rev-vdW-DF2 gives H4NBr phase III a calculated energy gap of 4.25 eV.